We ran r2SCAN on Hf$_{3}$Ir$_{2}$Cu (P4/mmm, #123) and found that its heat of formation is -0.7 eV atom⁻¹. When Ca3GeO (Imma) (+2.25% biaxial strain in the (001) plane) is calculated with vdW-DF-cx, the strain energy is 9.009 meV/atom and the average in-plane stress (tensile positive) is 2.997 GPa. When Ag$_{2}$Pb$_{2}$Se$_{3}$ (C2/m, #12) is calculated with r2SCAN+SOC, the heat of formation is -0.3 eV atom⁻¹. When PdPtSn$_{2}$S$_{8}$ (P-1, #2) is calculated with PET-OMAD-S+D3(BJ) (machine-learned potential), the volume per atom is 19 Å^3/atom.